HSE06 gives Ti on Ga's site next to Zn on Ga's site in β-Ga2O3 (space group C2/m) (charge +1, spin 1/2, on the Ga site with 4 O at a mean 1.84 Å and the Ga site with 6 O at a mean 2.00 Å, about C1 symmetry, nucleus: Ga with 4 O at 1.82 to 1.87 Å, 3.24 Å from the atom with the most spin) (remark: the isotropic part lacks core polarization) a gallium-69 contact hyperfine constant of -25.1 MHz and a dipolar hyperfine coupling T(⁶⁹Ga) (A∥ = A_iso + 2T) of 0.55 MHz.
HSE06 predicts that P on the N site next to P on the N site in wurtzite gallium mononitride (space group P63mc, hexagonal) (charge +1, spin 1/2, about Cs symmetry, nucleus: Ga with 3 N at 1.92 Å and 1 P at 2.29 Å, 2.29 Å from the atom with the most spin, mean of 2 alike) (remark: this charge is never the stable one; the isotropic part lacks core polarization) has a gallium-69 contact hyperfine constant of 46.3 MHz and a dipolar hyperfine coupling T(⁶⁹Ga) (A∥ = A_iso + 2T) of 23.5 MHz.